We ran PBEsol ΔSCF on r²SCAN+rVV10 geometries on a Cl atom (in Cl3W; bonded to W, and to 2 Rh of the surface) of the adsorbed product of the step WCl4* → WCl3* + Cl* (earlier: WCl5 dissociates at its bond to Cl) on bare Rh(111) surface (areal coverage of 1.01 per square nanometer) (remark: its lab check passed, but had no case like this; the product may have lower forms) and found that its binding energy of the Cl 2p3/2 photoemission line (zero at the Fermi level, calibrated using one measured line) is 198.95 eV.
We ran HSE06 on r²SCAN+rVV10 geometries on layered hexagonal (held flat) AlN with Ca on 12.5% of the cation sites and compensating vacancies on 4.17% of the N sites (stress-free, one quasi-random Al42Ca6N46 cell) (remark: not checked against measurements) and found that its VBO vs. wurtzite phase, anion-site alignment is 0.66 eV and its CBO with respect to the wurtzite phase (anion-aligned, positive if higher than in wurtzite) is 0.26 eV.
When the vacancy-Si pair (VGa–SiGa) in InGaZnO4 (P2/m) (ordered cation arrangement, net magnetization 1 μB (q = -1), 0 μB (q = -2), local-minimum rather than ground-state structure for q = -1) is calculated with DD-r²SCAN (remark: one charge is never the lowest (negative U)), the (−1/−2) double acceptor level above the valence band is 2.02 eV and the (−1/−2) double acceptor level below the conduction band is 2.06 eV.
We ran r²SCAN with semicore states on an O atom (bonded to 1 In and 2 Ga at 1.81 to 2.13 Å) in indium gallium oxide (amorphous, 1 In per 5 Ga) (quenched structure 8, no defects) (remark: such values missed their lab check; a learned potential made the glass) and found that its oxygen-17 quadrupolar coupling C_Q is 7.29 MHz.